Simulation summary

intermetallic Zr2AgIn (110) surface in P4/mmm, 6.6 Å film; vdW-DF-C09; average DOS within approximately ±0.2 eV of the Fermi level: 0.975 states/eV per atom
V11Pt in Immm, (001) surface, 18.7 Å film; PBEsol; average DOS within approximately ±0.2 eV of the Fermi level: 1.163 states/eV per atom